Within DFT-r2SCAN, ZnPt(CN)2 (Cmc21, no. 36) is found to have a mass density of 5.35 g/cm^3, an E_compound − E_competing phases of 294 meV atom⁻¹ and an E_coh of 5.25 eV per atom.
In the lab, CdTe (F-43m) shows a density of 5.9 g/cm³ (298 K). In the lab, CdTe (β, F-43m) shows a cohesive energy of 2.08 eV per atom (298 K). Within DFT-PBE, cadmium telluride (Pm-3n, no. 223) is found to have a mass density of 4.42 g/cm^3, an E_compound − E_competing phases of 82 meV atom⁻¹ and an E_coh of 1.96 eV per atom.